amorphous SnO2, one H2O molecule, at one cell's lowest site, centred 2.27 Å from the nearest atom of the undisturbed glass, closest contact H to O 1.40 Å, at rest | r²SCAN+rVV10 (remark: a learned potential made the glass; for the intact gas, which may also react with the glass) | 7th highest harmonic vibrational wavenumber of the guest in the rigid glass: 470 cm⁻¹ | 8th highest harmonic vibrational wavenumber of the guest in the rigid glass: 380 cm⁻¹ | 9th highest harmonic vibrational wavenumber of the guest in the rigid glass: 340 cm⁻¹
InGaZnO$_{4}$ with an amorphous structure, one Ar atom, energetically preferred site in one glass model, centered 2.29 Å from the nearest atom of the unperturbed network, closest approach Ar–Zn at 2.83 Å, guest at rest | r²SCAN+rVV10 (remark: a learned potential made the glass; bonds of the glass change) | ω$_{harm}$ of the guest (highest mode, fixed host): 170 cm⁻¹ | 2nd highest guest harmonic frequency in the frozen-host approximation: 150 cm⁻¹ | 3rd highest harmonic frequency from the guest-only partial Hessian: 110 cm⁻¹
GeS$_{2}$ with an amorphous structure, one CH4 molecule, energetically preferred site in one glass model, centered 3.77 Å from the nearest atom of the unperturbed network, closest approach H–S at 3.24 Å, guest at rest | r²SCAN+rVV10 (remark: a learned potential made the glass) | ω$_{harm}$ of the guest (highest mode, fixed host): 3120 cm⁻¹ | 2nd highest guest harmonic frequency in the frozen-host approximation: 3120 cm⁻¹ | 3rd highest harmonic frequency from the guest-only partial Hessian: 3110 cm⁻¹ | 4th highest harmonic vibrational wavenumber of the guest in the rigid glass: 3000 cm⁻¹ | 5th highest harmonic vibrational wavenumber of the guest in the rigid glass: 1530 cm⁻¹ | 6th highest harmonic vibrational wavenumber of the guest in the rigid glass: 1530 cm⁻¹
amorphous Hf2Si2O5N2, one N2 molecule, at one cell's bottleneck, in a ring of 4 Hf, 2 Si, 1 N and 5 O atoms, centred 1.08 Å from the nearest atom of the undisturbed glass, closest contact N to O 2.35 Å, at the transition state | r²SCAN+rVV10 (remark: a learned potential made the glass; bonds of the glass change; for the intact gas, which may also react with the glass; the barrier is only a lower bound for its path) | ω$_{harm}$ of the guest (highest mode, fixed host): 2300 cm⁻¹ | 2nd highest guest harmonic frequency in the frozen-host approximation: 380 cm⁻¹ | 3rd highest harmonic frequency from the guest-only partial Hessian: 360 cm⁻¹ | 4th highest harmonic vibrational wavenumber of the guest in the rigid glass: 300 cm⁻¹ | 5th highest harmonic vibrational wavenumber of the guest in the rigid glass: 210 cm⁻¹
hydrogenated amorphous carbon (a-C:H) with 36% H (modelled as C96H54), one CO2 molecule, at one cell's bottleneck, in a ring of 23 C atoms, centred 1.52 Å from the nearest atom of the undisturbed glass, closest contact O to H 1.83 Å, at the transition state | r²SCAN+rVV10 (remark: the glass is a bond-switching model; for the intact gas, which may also react with the glass) | 7th highest harmonic vibrational wavenumber of the guest in the rigid glass: 190 cm⁻¹ | 8th highest harmonic vibrational wavenumber of the guest in the rigid glass: 110 cm⁻¹
TiSi$_{2}$O$_{6}$ with an amorphous structure, one Cl2 molecule, at one cell's bottleneck, in a ring of 4 Ti, 5 Si and 9 O atoms, centred 1.96 Å from the nearest atom of the undisturbed glass, closest contact Cl to O 2.65 Å, at the transition state | r²SCAN+rVV10 (remark: a learned potential made the glass; for the intact gas, which may also react with the glass) | ω$_{harm}$ of the guest (highest mode, fixed host): 530 cm⁻¹ | 2nd highest guest harmonic frequency in the frozen-host approximation: 270 cm⁻¹ | 3rd highest harmonic frequency from the guest-only partial Hessian: 190 cm⁻¹ | 4th highest harmonic vibrational wavenumber of the guest in the rigid glass: 170 cm⁻¹ | 5th highest harmonic vibrational wavenumber of the guest in the rigid glass: 110 cm⁻¹
GeSe$_{2}$ with an amorphous structure, one He atom, energetically preferred site in one glass model, centered 3.45 Å from the nearest atom of the unperturbed network, closest approach He–Se at 3.47 Å, guest at rest | r²SCAN+rVV10 (remark: a learned potential made the glass) | ω$_{harm}$ of the guest (highest mode, fixed host): 130 cm⁻¹ | 2nd highest guest harmonic frequency in the frozen-host approximation: 70 cm⁻¹
As$_{2}$Se$_{3}$ with an amorphous structure, one H2O molecule, at the transition state in the bottleneck of one simulation cell, centered 2.18 Å from the nearest atom of the unperturbed glass, shortest contact H···Se 2.28 Å | r²SCAN+rVV10 (remark: a learned potential made the glass) | 7th highest harmonic vibrational wavenumber of the guest in the rigid glass: 220 cm⁻¹ | 8th highest harmonic vibrational wavenumber of the guest in the rigid glass: 170 cm⁻¹